DFT results

β-Mn-type Al2CMo3, (110) surface plane | RPBE (remark: on (110), next to Al and Mo) | ΔE‡(N2* dissociation, RPBE): 0.96 eV | RPBE activation energy for N2 dissociation from the gas phase: 0.28 eV | dissociative chemisorption energy of N2 with fragments on neighbouring sites at the RPBE level: -2.18 eV | DFT-RPBE transition state energy for dissociative chemisorption of N2: 0.277 eV
AlHo2Ni2 (Immm), (112) surface plane | RPBE (remark: on (112), next to Al, Ho and Ni) | ΔE‡(N2* dissociation, RPBE): 0.79 eV | DFT-RPBE transition state energy for dissociative chemisorption of N2: 0.173 eV | dissociative chemisorption energy of N2 with fragments on neighbouring sites at the RPBE level: -1.64 eV
Gd2NiP2 (P63/mmc), (10-14) surface plane | RPBE (remark: on (10−14), next to Gd and P) | ΔE‡(N2* dissociation, RPBE): 2.14 eV | RPBE activation energy for N2 dissociation from the gas phase: 1.50 eV | DFT-RPBE transition state energy for dissociative chemisorption of N2: 1.496 eV
Ga3MnRu4 (I4/mmm), (114) surface plane | RPBE (remark: on (114), next to Mn and Ru) | ΔE‡(N2* dissociation, RPBE): 2.01 eV | RPBE activation energy for N2 dissociation from the gas phase: 1.54 eV | dissociative chemisorption energy of N2 with fragments on neighbouring sites at the RPBE level: -1.61 eV | DFT-RPBE transition state energy for dissociative chemisorption of N2: 1.544 eV